Computed values

Crystal & Symmetry & Theory & Magnetization M [Bohr magnetons per atom] \\
\hline
Eu₃S₄ & I4̄3d & B3LYP & 2.7 \\